HSE06 gives the BaCF (010) surface (C2/m, No. 12) (10.8 Å film) an ionization energy of 4.82 eV. r2SCAN+D3(BJ)-ATM+SOC predicts that the (100) surface of Ti4TaN4 (I4/m) (6.6 Å film) has a theoretical band gap of 0.00 eV. HSE06 gives the (010) surface of Mg2Zn3SSe4 (Imm2) (8.1 Å film) an ionization energy of 6.52 eV. PBEsol predicts that Al3Cu2Ba (P6/mmm, No. 191) has a density of states within about 0.4 eV of the Fermi level of 0.377 states/eV per atom. HSE06 gives the Zn3Ca2Sr (110) surface (P4/mmm, No. 123) (5.2 Å film) a theoretical band gap of 0.00 eV. r2SCAN predicts that As substituting for Sb in Ga2Al2P3Sb (Amm2) (1 in 4) has a lattice constant a of 3.962 Å, a lattice constant b of 7.942 Å, a lattice constant c of 11.20 Å, a mean distance from the doped site to its 4 nearest neighbours of 2.417 Å and a change in volume per atom of -1.723 %. r2SCAN predicts that Al2In3P4As (Imm2, No. 44) has a mean electron effective mass of 0.16 m_e. LDA gives a neutral H interstitial in La2ZnGa2 (C2/m) (30-atom cell, from the pure elements) (remark: doubtful: it includes the strain energy of another functional's geometry) a formation energy of -1.14 eV. r2SCAN predicts that a neutral gold vacancy (14-fold site) in Zn4AgAu3 (R-3m, No. 166) (32-atom cell) has a mean outward shift of the defect site's first shell of neighbours of -0.068 Å and a largest shift of a host atom of 0.321 Å. In experiments on undoped NiMoO4 (C2/m), the band gap is 2.2 eV. HSE06 gives a sodium dopant on a molybdenum site (site 2 of 2) in α-nickel(II) molybdate (C2/m, No. 12) (1 in 4) a theoretical widest gap near the Fermi level of 2.290 eV, a theoretical gap between filled and empty levels of 2.290 eV, a net spin moment of the cell of 7 μB and a largest spin moment on one atom of 1.739 μB. r2SCAN+SOC gives the AlInCu2Te4 (100) surface (I-42m, No. 121) (15.2 Å film) (remark: doubtful: it includes the strain energy of another functional's geometry) a surface energy of 0.56 J/m2. r2SCAN+D3(BJ)-ATM gives TlK2Cl3 (Immm, No. 71) (remark: doubtful) a hole mass (harmonic mean over directions) of 0.978 m_e.